- GeO2 (I4/m, tetragonal), Ag_i defect: r²SCAN (remark: may include the filling of a band) binding energy of one added Ag atom -1.10 eV
- Hf4AsN4Te (P2/c), (100) surface: r²SCAN work function 5.20 eV
- Bi2Ge2S5 (P-3m1, trigonal): r²SCAN+rVV10 barrier to sliding 1.79 meV/Å²
- SbSeBr (P21/m, monoclinic): r²SCAN+D4 energy of formation -0.47 eV per atom
- Li2NH (Pnma, orthorhombic): HSE06 calculated band gap 4.02 eV
- Hg2Ag3Sc (P-62m, hexagonal): r²SCAN density 11.14 g/cm³, cohesive energy 2.43 eV/atom, states at Fermi level 0.341 per eV per atom
- W2BiLaO9 (C2/c, monoclinic): HSE06 calculated band gap 5.23 eV
- Ra4TiO6 (I4/mmm): r²SCANh calculated least direct gap 2.97 eV, density 8.41 g/cm³, energy above competing phases 49 meV/atom
- Hf3Al10Ga6Gd12O48 (R-3, rhombohedral): r²SCAN density 6.78 g/cm³, energy above competing phases 44 meV/atom, cohesive energy 6.55 eV/atom
- Ta2MoBAs (Cmcm): r²SCAN+rVV10 net moment 0.00 μB per atom
- NaSr2Ta5O10 (P21/m): r²SCAN shear modulus 81 GPa, Young's modulus 210 GPa
- VPd7Zn7KF48 (P1, triclinic): r²SCAN0 energy of formation -2.08 eV per atom
- Zr3Ti3W4Se17S3 (P3): r²SCAN+rVV10 volume 22.9 Å³ per atom
- GaClF2 (P21/c, monoclinic): r²SCAN+rVV10 volume 17.0 Å³ per atom
- SnSe2 (P-1, triclinic): r²SCAN+rVV10 net moment 0.00 μB per atom
- Li2CdSe2 (P42/nmc): the study of doping limits (r²SCAN+rVV10, against HSE06's band edges) p-type doping limit above the valence-band top 0.97 eV, n-type doping limit below the conduction-band bottom 0.41 eV, lower doping limit 0.41 eV
- Zn3Ir5Nb5Mg2Sb2 (Imm2, orthorhombic): r²SCAN bulk modulus 177 GPa
- OsMo2B2 (P4/mbm, tetragonal): r²SCAN density 12.08 g/cm³, energy above competing phases 156 meV/atom, cohesive energy 6.62 eV/atom, states at Fermi level 0.46 per eV per atom
- SnCa2S4 (Pbam, orthorhombic), (101)-oriented surface: r²SCAN+rVV10 surface energy 0.68 J/m²
- W4BeB4 (Cmcm): a learned potential, on a structure that the potential relaxed and DFT didn't volume by a learned potential, on a structure that it relaxed and DFT didn't 9.93 Å³ per atom, formation energy by a learned potential, on a structure that it relaxed and DFT didn't -0.292 eV per atom, energy above rivals by a learned potential, on a structure that it relaxed and DFT didn't 45 meV per atom
- NaScPd6 (P4/mmm): r²SCAN energy of formation -0.46 eV per atom
- In2BeMg3Li2Te8 (P1, triclinic): HSE06 calculated least direct gap 2.68 eV, calculated band gap with spin-orbit coupling 2.24 eV
- RhFe5B2O12 (P21/m, monoclinic): r²SCAN+U largest atomic moment 3.88 μB, magnetisation 0.00 T, lead of parallel spins over the best other order -142 meV per magnetic atom
- TcTa11Ge24 (C222, orthorhombic): r²SCAN density 11.11 g/cm³, energy above competing phases 46 meV/atom, cohesive energy 5.37 eV/atom, states at Fermi level 0.32 per eV per atom
- Sn2Sc2Ba5O11F2 (I4/mmm, tetragonal): r²SCAN shear modulus 61 GPa, Young's modulus 157 GPa
- MgGaAlO4 (Imma): r²SCAN calculated band gap 4.79 eV
- BeSiN2 (Pna21): HSE06 calculated band gap 6.66 eV
- ordered HgIn0.5Ga0.5 (I-42d, tetragonal): r²SCAN+rVV10 energy of formation 0.07 eV per atom
- LTO CuLa2O4: r²SCAN+U+rVV10 density 7.12 g/cm³, energy above competing phases 12 meV/atom [experiment: density = 7.03 g/cm³ (single crystal, annealed in N2)]
- Ba3Ge2Si2Te (P21/m, monoclinic): r²SCAN+rVV10 bulk modulus 31 GPa
- Cs7Ca2H11 (I4/mmm): G0W0 with spin-orbit coupling calculated band gap 5.01 eV
- Mn2O3 (R-3, rhombohedral): HSE06 calculated band gap 2.06 eV [experiment: Mn2O3 (ζ, perovskite, P-1): band gap = 0.45 eV (direct)]